Calculated properties

| crystal | symmetry | system | method | result |
|---|---|---|---|---|
| monoclinic NaEuTi2O6 | No. 8 | - | r²SCAN | largest atomic moment 6.00 μB; magnetisation 0.00 T |
| tetragonal BeP2O6 | No. 122 | - | GW (G0W0 from r2SCAN) | calculated band gap 10.3 eV |
| CoCrF6 | I4/m | - | r2SCAN+U | largest atomic moment 3.12 μB; magnetisation 0.11 T; lead of parallel spins over the best other order -49 meV per magnetic atom |
| Ni2AlSi | P63/mmc | compare: mixture | LDA | volume in LDA 11.63 Å³ per atom; formation energy in LDA -0.675 eV per atom |